Simulation summary

formula; system; functional; remark; gallium-iodine distance in the transition-state geometry, for the bond that forms [angstrom]; oxygen-hydrogen distance in the transition-state geometry, for the bond that forms [angstrom]; iodine-hydrogen distance in the transition-state geometry, for the bond that breaks [angstrom]; oxygen-gallium distance in the transition-state geometry, for the bond that breaks [angstrom]; lower bound for the TS imaginary mode (magnitude) [cm^-1]
GaAs(110), with one OH on each top Ga and one H on each top As; etch step *Ga + *OH + HI(g) → *Ga-I + H2O(g) (HI turning OH into H2O), 1.35 nm² surface cell; r²SCAN+rVV10; "the saddle covers only a later part of the step; the surface is metastable, as it has a lower form"; 3.31; 0.99; 2.35; 2.01; 42